Calculated properties

Mo3S6Te2Ti [P3m1, trigonal] ((0001) in-plane biaxial strain of -0.8%) was studied in r2SCAN+D3(BJ), where its calculated band gap Eg equals 0.00 eV.
HfMgN2 [P3m1, trigonal] ((11-20) in-plane biaxial strain of -0.5%) was studied in rMGGAC, where its calculated direct gap Eg,dir equals 3.938 eV.